Task: estimate the DFT (r2SCAN) result for Zn₂PtO₄ in P4₁22, tetragonal (temperature: 300).
Answer: c-axis κ_lat at room temperature from first-principles Boltzmann transport (r²SCAN) 20.81 W/(m K)

Q: What does DFT (r2SCAN) give for SiS₂ in I4₁22, tetragonal (temperature: 300)?
A: The c-axis κ_lat at room temperature from first-principles Boltzmann transport (r²SCAN) is 5.92 W/(m K).

Task: estimate the DFT (r2SCAN) result for Ba₃GaN₃ in Pnma, orthorhombic (temperature: 300).
Answer: c-axis κ_lat at room temperature from first-principles Boltzmann transport (r²SCAN) 0.96 W/(m K)

Q: What does DFT (r2SCAN) give for NaAgZn4Sc2O8 in R-3m (temperature: 300)?
A: The c-axis κ_lat at room temperature from first-principles Boltzmann transport (r²SCAN) is 5.42 W/(m K).

Task: estimate the DFT (r2SCAN) result for BaSrSi in Pnma, orthorhombic (temperature: 300).
Answer: c-axis κ_lat at room temperature from first-principles Boltzmann transport (r²SCAN) 1.30 W/(m K)

Q: What does r²SCAN+rVV10 give for AlSiSe in R-3m, rhombohedral (temperature: 300)?
A: The c-axis κ_lat at room temperature from first-principles Boltzmann transport (r²SCAN) is 2.32 W/(m K).

Task: estimate the DFT (r2SCAN) result for Bi2P3N7 in P-421m (temperature: 300).
Answer: c-axis κ_lat at room temperature from first-principles Boltzmann transport (r²SCAN) 2.47 W/(m K)

Q: What does r²SCAN+rVV10 give for AlSi₂C₂N in P3m1, trigonal (temperature: 300, grain: 20)?
A: The c-axis κ_lat at room temperature from first-principles Boltzmann transport (r²SCAN) is 214.19 W/(m K).

Task: estimate the r²SCAN+rVV10 result for AgP₂ in P2₁/c, monoclinic (temperature: 300).
Answer: c-axis κ_lat at room temperature from first-principles Boltzmann transport (r²SCAN) 1.53 W/(m K)

Q: What does r²SCAN+rVV10 give for BeF2 in P42/nmc (temperature: 300)?
A: The c-axis κ_lat at room temperature from first-principles Boltzmann transport (r²SCAN) is 0.67 W/(m K).

Q: What does DFT (r2SCAN) give for LaGeAsO₆ in P312, trigonal (temperature: 300)?
A: The c-axis κ_lat at room temperature from first-principles Boltzmann transport (r²SCAN) is 7.69 W/(m K).

Task: estimate the DFT (r2SCAN) result for Al₂SeO₆ in P-31m, trigonal (temperature: 300).
Answer: c-axis κ_lat at room temperature from first-principles Boltzmann transport (r²SCAN) 43.01 W/(m K)

Task: estimate the DFT (r2SCAN) result for Ca7Si2Bi2 in R-3m (temperature: 300).
Answer: c-axis κ_lat at room temperature from first-principles Boltzmann transport (r²SCAN) 1.28 W/(m K)

Task: estimate the DFT (r2SCAN) result for ZnGaGeN₃ in P2₁, monoclinic (temperature: 300).
Answer: c-axis κ_lat at room temperature from first-principles Boltzmann transport (r²SCAN) 74.88 W/(m K)

Task: estimate the DFT (r2SCAN) result for Tl2AgAl3Si3O12 in Cc (temperature: 300).
Answer: c-axis κ_lat at room temperature from first-principles Boltzmann transport (r²SCAN) 1.11 W/(m K)

Task: estimate the DFT (r2SCAN) result for MgPtO3 in R-3 (temperature: 300).
Answer: c-axis κ_lat at room temperature from first-principles Boltzmann transport (r²SCAN) 13.73 W/(m K)